DFT results

1. the reaction AlH3Cl* → AlH3* + Cl* on Ir(111): rev-vdW-DF2 (remark: this method missed its lab check; a bond is so stretched that an adsorbate may be little more than its pieces; the barrier may be far too high, as the path may not begin at the reactant's lowest pose) forward activation barrier from the adsorbed reactant 1.29 eV
2. TiH(NH)F(ads) → Ti(NH)F(ads) + H(ads) on TiN(100) with mixed N/Ti termination: rev-vdW-DF2 (remark: this method missed its lab check) forward activation barrier from the adsorbed reactant 1.45 eV